formula	space group	method	remark	total magnetic moment per atom [Bohr magnetons per atom]
MoGaO₃	P2₁/m, monoclinic	DFT-PBEsol	not the ground state	0.60